{"formula": "S₁₀Sn₄Ti", "sg": "C2/m", "xc": "LDA", "calculated band gap Eg [eV]": 0.24}
{"formula": "GeHfO₄", "sg": "Cmmm", "xc": "HSE06@PBE", "calculated band gap Eg [eV]": 3.19}